Simulation summary

Q: What does PET-OMat-S (machine-learned potential) give for tetragonal vanadium ruthenium silicide V5RuSi2 (P-4m2, #115)?
A: The volume is 13.0 Å³ per atom.